{"formula": "trigonal W2C", "sg": "P-31m", "case": "H_{i}, most stable site, H next to 6 W and 2 C", "xc": "r2SCAN", "H vibrational energy ħω (lowest of three modes, frozen host lattice) [meV]": 40, "second-lowest of the three local vibrational mode energies of H (host atoms fixed) [meV]": 40, "highest vibrational mode energy ħω of H (host atoms fixed) [meV]": 131}
{"formula": "cubic TiN", "sg": "Fm-3m", "case": "H_{i}, another low site, H next to 1 N, 1.00 Å from the nearest ideal N site", "xc": "r2SCAN", "H vibrational energy ħω (lowest of three modes, frozen host lattice) [meV]": 147, "second-lowest of the three local vibrational mode energies of H (host atoms fixed) [meV]": 147, "highest vibrational mode energy ħω of H (host atoms fixed) [meV]": 340}